Simulation summary

| crystal | symmetry | theory | result |
|---|---|---|---|
| Ba3Fe2HfO9 | P-3m1 | r²SCAN+U | electrons per atom (filled shells, Ba 5p) 5.9; band centre from the Fermi level (filled shells, Ba 5p) -10.13 eV; electrons per atom (filled shells, Fe 3d) 5.6; band centre from the Fermi level (filled shells, Fe 3d) -5.74 eV; electrons per atom (filled shells, Hf 5d) 1.9; band centre from the Fermi level (filled shells, Hf 5d) -3.05 eV |
| BaSr2GaO4F | I4/mcm | r²SCAN | electrons per atom (filled shells, O 2p) 5.2; band centre from the valence band top (filled shells, O 2p) -1.26 eV; electrons per atom (filled shells, F 2p) 5.8; band centre from the valence band top (filled shells, F 2p) -4.16 eV |
| Zr5Ru | P4/mmm, tetragonal | r²SCAN | electrons per atom (filled shells, Zr 4d) 3.1; band centre from the Fermi level (filled shells, Zr 4d) -1.53 eV; electrons per atom (filled shells, Ru 4d) 7.4; band centre from the Fermi level (filled shells, Ru 4d) -2.61 eV |
| Y2Te4O11 | C2/c, monoclinic | r²SCAN | electrons per atom (filled shells, Y 4d) 1.1; band centre from the valence band top (filled shells, Y 4d) -3.29 eV; electrons per atom (filled shells, Te 5s) 1.3; band centre from the valence band top (filled shells, Te 5s) -8.07 eV; electrons per atom (filled shells, Te 5p) 1.9; band centre from the valence band top (filled shells, Te 5p) -4.28 eV |
| N3SO2F (fluorosulfonyl azide) | Cc, monoclinic | r²SCAN+rVV10 | electrons per atom (filled shells, N 2p) 3.1; band centre from the valence band top (filled shells, N 2p) -4.19 eV; electrons per atom (filled shells, S 3p) 1.5; band centre from the valence band top (filled shells, S 3p) -6.97 eV; electrons per atom (filled shells, O 2p) 4.7; band centre from the valence band top (filled shells, O 2p) -2.62 eV |
| Ba2YO4 | I4/mmm, tetragonal | r²SCAN | electrons per atom (filled shells, Ba 5p) 5.9; band centre from the Fermi level (filled shells, Ba 5p) -10.88 eV; electrons per atom (filled shells, Y 4d) 1.4; band centre from the Fermi level (filled shells, Y 4d) -1.97 eV; electrons per atom (filled shells, O 2p) 5.1; band centre from the Fermi level (filled shells, O 2p) -1.27 eV |
| RbBaSiO3(OH) | P21, monoclinic | r²SCAN | electrons per atom (filled shells, Si 3p) 1.0; band centre from the valence band top (filled shells, Si 3p) -3.39 eV; electrons per atom (filled shells, O 2p) 5.3; band centre from the valence band top (filled shells, O 2p) -2.01 eV |
| C12H14F3NO4SSn | P-1, triclinic | r²SCAN+rVV10 | electrons per atom (filled shells, S 3p) 1.4; band centre from the valence band top (filled shells, S 3p) -7.55 eV; electrons per atom (filled shells, F 2p) 5.1; band centre from the valence band top (filled shells, F 2p) -7.22 eV |
| Y6CuZn5 | Immm, orthorhombic | r²SCAN | electrons per atom (filled shells, Y 4d) 2.5; band centre from the Fermi level (filled shells, Y 4d) -1.80 eV; electrons per atom (filled shells, Cu 3d) 9.7; band centre from the Fermi level (filled shells, Cu 3d) -3.08 eV; electrons per atom (filled shells, Zn 3d) 9.9; band centre from the Fermi level (filled shells, Zn 3d) -7.23 eV |
| Ba2Pd(AsO4)2 | C2/m, monoclinic | r²SCAN | electrons per atom (filled shells, Ba 5p) 5.9; band centre from the valence band top (filled shells, Ba 5p) -11.03 eV; electrons per atom (filled shells, Pd 4d) 8.5; band centre from the valence band top (filled shells, Pd 4d) -1.29 eV; electrons per atom (filled shells, As 4s) 0.5; band centre from the valence band top (filled shells, As 4s) -8.86 eV |
| Zn2SnTa2O8 | C2/c, monoclinic | r²SCAN | electrons per atom (filled shells, Ta 5d) 2.3; band centre from the valence band top (filled shells, Ta 5d) -5.02 eV; electrons per atom (filled shells, O 2p) 5.0; band centre from the valence band top (filled shells, O 2p) -3.91 eV |
| RuPd8 | I4/mmm, tetragonal | r²SCAN | electrons per atom (filled shells, Ru 4d) 6.9; band centre from the Fermi level (filled shells, Ru 4d) -2.93 eV; electrons per atom (filled shells, Pd 4d) 9.3; band centre from the Fermi level (filled shells, Pd 4d) -2.72 eV |